Computed values

- Ba2SrAl2Ge2 (Immm): r2SCAN elastic modulus c11 97.8 GPa, elastic modulus c12 14.4 GPa, elastic modulus c13 17.7 GPa, elastic modulus c22 63.6 GPa, elastic modulus c23 20.3 GPa, elastic modulus c33 63.6 GPa
- SrAgBiSe3 (P21/m): r2SCAN+rVV10 elastic modulus c46 -1.2 GPa
- β′-NbRu: r2SCAN elastic modulus c11 346 GPa, elastic modulus c12 202 GPa, elastic modulus c13 203 GPa, elastic modulus c33 338 GPa, elastic modulus c44 49.7 GPa, elastic modulus c66 55.1 GPa
- LaMg10Ag2 (Fmmm): r2SCAN elastic modulus c44 43.5 GPa, elastic modulus c55 26.3 GPa, elastic modulus c66 17.1 GPa
- Zr4GeSb (P4/mcc): r2SCAN elastic modulus c11 215 GPa, elastic modulus c12 73.0 GPa, elastic modulus c13 68.9 GPa, elastic modulus c33 228 GPa, elastic modulus c44 97.2 GPa, elastic modulus c66 68.7 GPa
- BaZr2F10 (C2/c): r2SCAN elastic modulus c46 -6.5 GPa
- CuH2C10O4F12 (P-1): r2SCAN+rVV10 elastic modulus c24 -0.5 GPa, elastic modulus c25 -0.7 GPa, elastic modulus c26 -2.3 GPa, elastic modulus c34 -1.8 GPa, elastic modulus c35 4.2 GPa, elastic modulus c36 1.1 GPa
- LaNiRh2B (P4/mmm): r2SCAN elastic modulus c11 281 GPa, elastic modulus c12 124 GPa, elastic modulus c13 106 GPa, elastic modulus c33 266 GPa, elastic modulus c44 37.7 GPa, elastic modulus c66 52.2 GPa
- PdPt5Se12 (C2/m): r2SCAN+rVV10 elastic modulus c44 14.8 GPa, elastic modulus c55 14.5 GPa, elastic modulus c66 48.9 GPa, elastic modulus c15 5.8 GPa, elastic modulus c25 -5.9 GPa, elastic modulus c35 -0.1 GPa
- YZr4Ru5 (P4/mmm): r2SCAN elastic modulus c11 333 GPa, elastic modulus c12 93.8 GPa, elastic modulus c13 92.1 GPa, elastic modulus c33 319 GPa, elastic modulus c44 62.3 GPa, elastic modulus c66 64.6 GPa
- SrTeS3 (Pna21): r2SCAN+rVV10 elastic modulus c44 8.7 GPa, elastic modulus c55 14.3 GPa, elastic modulus c66 22.9 GPa
- Ti4Co2In5 (P2/m): r2SCAN elastic modulus c44 69.9 GPa, elastic modulus c55 54.7 GPa, elastic modulus c66 70.6 GPa, elastic modulus c15 -14.7 GPa, elastic modulus c25 8.2 GPa, elastic modulus c35 6.9 GPa
- CuS2O7 (P-1): r2SCAN elastic modulus c44 20.0 GPa, elastic modulus c55 28.7 GPa, elastic modulus c66 20.9 GPa, elastic modulus c14 -6.4 GPa, elastic modulus c15 -11.6 GPa, elastic modulus c16 5.2 GPa
- NbRh2Ir (P4/mmm): r2SCAN elastic modulus c11 474 GPa, elastic modulus c12 218 GPa, elastic modulus c13 199 GPa, elastic modulus c33 477 GPa, elastic modulus c44 214 GPa, elastic modulus c66 219 GPa
- Sr2MgPt (R3m): r2SCAN+rVV10 elastic modulus c11 51.7 GPa, elastic modulus c12 34.2 GPa, elastic modulus c13 12.2 GPa, elastic modulus c33 26.6 GPa, elastic modulus c44 8.1 GPa, elastic modulus c14 3.0 GPa
- SrBi5O9 (P1): r2SCAN+rVV10 elastic modulus c24 7.4 GPa, elastic modulus c25 -1.0 GPa, elastic modulus c26 5.1 GPa, elastic modulus c34 1.1 GPa, elastic modulus c35 0.8 GPa, elastic modulus c36 -0.2 GPa
- ScPd4CuGa2 (P4/mmm): r2SCAN elastic modulus c11 230 GPa, elastic modulus c12 88.0 GPa, elastic modulus c13 146 GPa, elastic modulus c33 174 GPa, elastic modulus c44 63.9 GPa, elastic modulus c66 6.9 GPa
- Y4AlTe3 (Cmmm): r2SCAN+rVV10 elastic modulus c11 106 GPa, elastic modulus c12 16.3 GPa, elastic modulus c13 67.1 GPa, elastic modulus c22 140 GPa, elastic modulus c23 20.9 GPa, elastic modulus c33 86.8 GPa
- MgNi4CoO8 (P-1): r2SCAN+U elastic modulus c11 348 GPa, elastic modulus c12 93.7 GPa, elastic modulus c13 89.2 GPa, elastic modulus c22 280 GPa, elastic modulus c23 88.2 GPa, elastic modulus c33 248 GPa
- Y2PdZn2 (C2/m): r2SCAN elastic modulus c44 33.8 GPa, elastic modulus c55 25.8 GPa, elastic modulus c66 21.1 GPa, elastic modulus c15 1.1 GPa, elastic modulus c25 7.8 GPa, elastic modulus c35 1.0 GPa
- Au4Zn5Al (C2/m): r2SCAN elastic modulus c44 6.3 GPa, elastic modulus c55 30.2 GPa, elastic modulus c66 42.0 GPa, elastic modulus c15 21.2 GPa, elastic modulus c25 -16.0 GPa, elastic modulus c35 1.9 GPa
- Zn3V4(PO4)6 (P-1): r2SCAN+U elastic modulus c24 9.7 GPa, elastic modulus c25 -8.2 GPa, elastic modulus c26 -1.8 GPa, elastic modulus c34 3.2 GPa, elastic modulus c35 -13.6 GPa, elastic modulus c36 -3.7 GPa
- NaCaB5O9 (P21/c): r2SCAN elastic modulus c11 191 GPa, elastic modulus c12 36.6 GPa, elastic modulus c13 31.2 GPa, elastic modulus c22 107 GPa, elastic modulus c23 38.4 GPa, elastic modulus c33 67.0 GPa
- La2Mg4RhPd (Amm2): r2SCAN elastic modulus c11 75.3 GPa, elastic modulus c12 53.6 GPa, elastic modulus c13 35.6 GPa, elastic modulus c22 67.0 GPa, elastic modulus c23 34.8 GPa, elastic modulus c33 106 GPa